Simulation summary

We ran HSE06 hybrid DFT on the cobalt silicide CoSi4 in I4/mmm, no. 139 and found that its density of states within about 0.4 eV of the Fermi level is 0.187 states/eV per atom.